Calculated properties

Formula; Space group; Case; Method; Remark; Result; experiment
Pd; -; thin (111)-oriented layer, ~13 Å thick, outermost Pd replaced by Ru; PBEsol; -; calculated bandgap 0.00 eV; -
3R-S2W; R3m; nanosheet, 3-layer slab; PBE; doubtful; electron affinity χ 3.89 eV; -
Hg2PdPt3Te6; P-3m1; -; PET-OMat-S (machine-learned potential); -; E_f -0.37 eV atom⁻¹; -
Co3Cu2Ni; C2/m; -; SevenNet-0 (machine-learned potential); -; "Hill shear modulus 51.99 GPa; Hill-averaged Young's modulus 142.2 GPa; Poisson's ratio ν_H in the Hill approximation 0.368; polycrystalline longitudinal elastic wave velocity v_l 5.285 km/s; S-wave velocity of the polycrystalline material 2.418 km/s; Debye temperature derived from elastic moduli 361.7 K"; -
F6RbSb; R-3; -; HSEsol; -; calculated E_g^dir 7.596 eV; -
HfNTi; Cmmm; -; PET-OMAD-S (machine-learned potential); -; "Hill shear modulus 124.0 GPa; Hill-averaged Young's modulus 306.5 GPa"; -
BaBiBrO2 (100); I4mm; 6.1 Å slab; SCAN; -; VBM depth below vacuum 4.93 eV; -
Mg2Zn3O5; Cm; Al substituting for Zn (site 2 of 3), 11.1% Al; PBEsol; -; "lattice parameter a 10.67 Å; length of lattice vector b 3.238 Å; lattice parameter c 7.900 Å; average of the 4 shortest interatomic distances from the doping site 1.800 Å; relative change in volume per atom 0.039 %"; -
ordered In0.5Ga0.5; Pm-3m; -; PBE; -; "electronic density of states near the Fermi level (within about 0.2 eV) 0.409 states/eV per atom; ⟨v_F⟩ 14.38 10⁵ m/s"; -
ordered BaSe0.75S0.25; Pm-3m; -; PBEsol+D3; -; average electron effective mass 0.38 m_e; -
AsGaInP; R3m; tin replacing phosphorus (SnP) (next to 1 Ga and 3 In), 1-in-8 replacement; PBE; -; substitutional energy 1.82 eV; -
ordered PbS0.8Se0.2 (100); C2/m; 6.2 Å slab; PBE; -; VBM depth below vacuum 4.67 eV; -
CoNiAsSb; P3m1; (11-20) surface, 7.4 Å film; SevenNet-l3i5 (machine-learned potential); -; surface energy γ 0.81 J/m^2; -
ordered Ge0.5Si0.5O2 (010); P21/c; 8.6 Å slab; PBEsol; -; "average distance from each atom to its closest neighbor 1.768 Å; slab thickness d between the centres of the outermost atoms 8.375 Å; minimum atomic pair distance r_min 1.710 Å"; -
Co (110); Fm-3m; 3.7 Å slab; PBE; -; "electronic density of states near the Fermi level (within about 0.2 eV) 1.541 states/eV per atom; spin polarisation in the vicinity of the Fermi level -80.32 %; maximum site-projected spin moment 1.867 μ_B"; -
Bi2Sb4Se3Te6; -; nanosheet; PBE+D3(BJ); -; VBM depth below vacuum 5.13 eV; -
CCa2O6Si; R32; sodium replacing calcium (NaCa), with 12.5% sodium; PBE; -; "lattice parameter a 5.291 Å; lattice parameter c 17.06 Å; average of the 6 shortest interatomic distances from the doping site 2.491 Å; relative change in volume per atom 1.493 %"; -
zinc-blende AsGa; -; -; LDA; -; bulk modulus 74 GPa; bulk modulus = 75.5 GPa (300 K, adiabatic)
NbMoB4; P6/mmm; (11-20) surface, 7.7 Å film; PBEsol; -; electronic density of states near the Fermi level (within about 0.2 eV) 0.429 states/eV per atom; -
CuPt-ordered In0.5Al0.5P (11-20); R3m; 6.0 Å slab; PBEsol; -; "average distance from each atom to its closest neighbor 2.389 Å; slab thickness d between the centres of the outermost atoms 4.614 Å; minimum atomic pair distance r_min 2.330 Å"; -
Ge3Si3N8; C2; -; HSE06; -; "calculated widest gap in the density of states around E_F 4.280 eV; calculated E_LUMO − E_HOMO 4.280 eV"; -
Bi4S6Sb4Se5Te; Pm; -; PET-OMat-S+D3(BJ) (machine-learned potential); -; bulk modulus 32 GPa; -
In2Al2PAs3; Cm; (010) surface, 6.2 Å film; PBEsol; -; VBM depth below vacuum 5.21 eV; -
PtW; P4/mmm; neutral platinum vacancy (VPt), 32-atom supercell, W-rich conditions; LAK; doubtful: it includes the strain energy of another functional's geometry; E_form 2.26 eV; -